Computed values

- W2Mo5N7 (P-6m2), (0001) plane strained biaxially by -0.75%: SevenNet-0 (machine-learned potential) V/N 10 Å³ per atom